Hg2GeSe4 (I-4), at 300 K
functional: r2SCAN+rVV10
frequency at which the normalised accumulated lattice thermal conductivity for 100 nm crystallites reaches 50%: 25 1/cm
frequency at which the normalised accumulated lattice thermal conductivity for 100 nm crystallites reaches 90%: 52 1/cm

Ho2Cu(SO4)2(TeO3)2 (P-1, triclinic), absolute temperature 300 K
functional: DFT-r2SCAN
frequency at which the normalised accumulated lattice thermal conductivity for 100 nm crystallites reaches 50%: 53 1/cm
frequency at which the normalised accumulated lattice thermal conductivity for 100 nm crystallites reaches 90%: 264 1/cm

strontium zirconium oxide Sr6ZrO8 (Fm-3m, cubic), absolute temperature 300 K
functional: DFT-r2SCAN
frequency at which the normalised accumulated lattice thermal conductivity for 100 nm crystallites reaches 50%: 81 1/cm
frequency at which the normalised accumulated lattice thermal conductivity for 100 nm crystallites reaches 90%: 211 1/cm

Y3MnO6 (Cmc21), at 300 K
functional: r2SCAN+U
frequency at which the normalised accumulated lattice thermal conductivity for 100 nm crystallites reaches 50%: 75 1/cm
frequency at which the normalised accumulated lattice thermal conductivity for 100 nm crystallites reaches 90%: 304 1/cm

Ba3MnNb2O9 (P-3m1), at 600 K
functional: r2SCAN+U
frequency at which the normalised accumulated lattice thermal conductivity for 100 nm crystallites reaches 50%: 81 1/cm
frequency at which the normalised accumulated lattice thermal conductivity for 100 nm crystallites reaches 90%: 309 1/cm

CrP2S6 (R3, rhombohedral), absolute temperature 600 K
functional: r2SCAN+rVV10
frequency at which the normalised accumulated lattice thermal conductivity for 100 nm crystallites reaches 50%: 64 1/cm
frequency at which the normalised accumulated lattice thermal conductivity for 100 nm crystallites reaches 90%: 144 1/cm

silver manganese aluminum telluride Ag2MnAlTe4 (I-4, tetragonal), absolute temperature 300 K
functional: r2SCAN+rVV10
frequency at which the normalised accumulated lattice thermal conductivity for 100 nm crystallites reaches 50%: 26 1/cm
frequency at which the normalised accumulated lattice thermal conductivity for 100 nm crystallites reaches 90%: 80 1/cm

hexagonal promethium oxide, absolute temperature 600 K
functional: DFT-r2SCAN
frequency at which the normalised accumulated lattice thermal conductivity for 100 nm crystallites reaches 50%: 87 1/cm
frequency at which the normalised accumulated lattice thermal conductivity for 100 nm crystallites reaches 90%: 369 1/cm

PaOI2 (R3m), at 300 K
functional: r2SCAN+rVV10
frequency at which the normalised accumulated lattice thermal conductivity for 100 nm crystallites reaches 50%: 66 1/cm
frequency at which the normalised accumulated lattice thermal conductivity for 100 nm crystallites reaches 90%: 128 1/cm

gallium aluminum arsenide GaAl2As3 (Cc, monoclinic), absolute temperature 600 K
functional: DFT-r2SCAN
frequency at which the normalised accumulated lattice thermal conductivity for 100 nm crystallites reaches 50%: 75 1/cm
frequency at which the normalised accumulated lattice thermal conductivity for 100 nm crystallites reaches 90%: 157 1/cm

Ba3Te2Se (P-3m1, trigonal), absolute temperature 300 K
functional: r2SCAN+rVV10
frequency at which the normalised accumulated lattice thermal conductivity for 100 nm crystallites reaches 50%: 55 1/cm
frequency at which the normalised accumulated lattice thermal conductivity for 100 nm crystallites reaches 90%: 88 1/cm

Er3O2F5 (Pnma, orthorhombic), absolute temperature 600 K
functional: DFT-r2SCAN
frequency at which the normalised accumulated lattice thermal conductivity for 100 nm crystallites reaches 50%: 60 1/cm
frequency at which the normalised accumulated lattice thermal conductivity for 100 nm crystallites reaches 90%: 206 1/cm